Calculated properties

Formula; Symmetry; Method; Result
InPt3Mg2; Cmmm; r²SCAN; "mean Bader basin volume (Mg) 5.2 Å³; mean Bader basin volume (Pt) 23.8 Å³; mean Bader basin volume (In) 15.2 Å³"
AuPt2B; R3m; r²SCAN; "mean Bader basin volume (Pt) 16.6 Å³; mean Bader basin volume (Au) 19.1 Å³; mean Bader basin volume (B) 5.6 Å³"